Computed values

low-density a-InGaZnO<sub>4</sub> (ρ = 5.24 g/cm³), Ga atom (bonded to 4 O; 2.99 Å from the defect) at interstitial H (charge -1; as H on metal; nearest metals Zn at 1.6 Å, Zn at 1.7 Å, Ga at 3.0 Å, In at 3.1 Å and Zn at 3.1 Å)
functional: LAK on r2SCAN geometries
remark: such values missed their lab check; a learned potential made the glass; usually not the lowest form at this charge; includes a lasting rearrangement of the glass
C_Q(⁷¹Ga): 19.3 MHz

amorphous SiO2 with 4.1 OH per nm², reaction O-H* + GaMe3 → O-GaMe2* + CH4 (first ligand exchange), 1.45 nm² cell
functional: transition-state theory on RPBE//r2SCAN+rVV10
remark: r2SCAN+rVV10 missed its lab check on barriers; one patch of a glass that a learned potential made
log10 of the gas-surface reaction rate per available site (s⁻¹) at a reactant partial pressure of 1 Torr and 100 °C: -7.5
log10 of the gas-surface reaction rate per available site (s⁻¹) at a reactant partial pressure of 1 Torr and 200 °C: -5.9
log10 of the gas-surface reaction rate per available site (s⁻¹) at a reactant partial pressure of 1 Torr and 300 °C: -4.8
log10 of the gas-surface reaction rate per available site (s⁻¹) at a reactant partial pressure of 1 Torr and 400 °C: -4.1